Simulation summary

When La3Lu5Pd4 (space group Pmm2, orthorhombic) is calculated with r²SCAN (remark: the magnetic order is undecided), the largest atomic moment is 0.18 μB, the magnetisation is 0.02 T, the size of the spin polarisation at Fermi level is 6 % and the lead of parallel spins over the best other order is 0.0 meV per magnetic atom.
When AgCr(SeO3)2 (space group R-3, rhombohedral) is calculated with r²SCAN, the largest atomic moment is 2.42 μB, the magnetisation is 0.00 T and the lead of parallel spins over the best other order is -3 meV per magnetic atom.
When LiFe2GaRh2O8 (space group P2_12_12_1, orthorhombic) is calculated with r²SCAN+U, the largest atomic moment is 3.92 μB, the magnetisation is 0.00 T and the lead of parallel spins over the best other order is -108 meV per magnetic atom.
When Ni5SiO8 (space group C2/m, monoclinic) is calculated with r²SCAN+U, the largest atomic moment is 1.66 μB, the magnetisation is 0.00 T and the lead of parallel spins over the best other order is -30 meV per magnetic atom.
We ran r²SCAN on La3CdRh4O14 (space group C2, monoclinic) (remark: the magnetic order is undecided) and found that its largest atomic moment is 0.60 μB, its magnetisation is 0.00 T, its size of the spin polarisation at Fermi level is 0.00 % and its lead of parallel spins over the best other order is -4 meV per magnetic atom.
We ran r²SCAN on Y6Ga2O (space group P2_1/c, monoclinic) and found that its largest atomic moment is 0.18 μB, its magnetisation is 0.21 T and its size of the spin polarisation at Fermi level is 92 %.
We ran r²SCAN on PaReCo (space group Imma, orthorhombic) and found that its largest atomic moment is 1.28 μB, its magnetisation is 0.00 T, its size of the spin polarisation at Fermi level is 0.00 % and its lead of parallel spins over the best other order is -28 meV per magnetic atom.
When Ni3B7O13I (space group R3c, rhombohedral) is calculated with r²SCAN+U, the largest atomic moment is 1.68 μB, the magnetisation is 0.00 T and the lead of parallel spins over the best other order is -19 meV per magnetic atom.